Calculated properties

α-silicon nitride-type Si₃N₄(101̄0) with a Rh(001) overlayer by r²SCAN+rVV10 with HSE06 band edges => φBn 4.26 eV
intermetallic Ni₅GaAl₄ (P4/mmm, tetragonal) by r²SCAN => lowest plasmon frequency 17.98 eV, width of the photon-energy range with hyperbolic dispersion 0.00 eV
intermetallic ScNbCoRu (P4mm, tetragonal) by r²SCAN with spin–orbit coupling => ruthenium orbital moment m_orb for S ∥ c -0.002 μB, orbital moment per Sc atom (M ∥ a) -0.006 μB
CeCo4B4 (P42/nmc) by r²SCAN with spin–orbit coupling => magnetocrystalline anisotropy energy per unit volume -0.11 MJ/m³, E_MCA -0.015 meV per magnetic atom